Calculated properties

| crystal | symmetry | method | calculated absorption onset relative to the band gap [eV] | photon energy hν at the 10 per micron onset of direct absorption [eV] | direct optical absorption coefficient α at λ = 589 nm [per μm] | ideal solar conversion efficiency of a 0.5 micron thick PV cell without phonon-assisted absorption [%] |
|---|---|---|---|---|---|---|
| triclinic TaIn2KCl8 | P-1, triclinic | r²SCAN+rVV10 shifted to the HSE06 gap | 0.29 | 1.80 | 16 | 22.9 |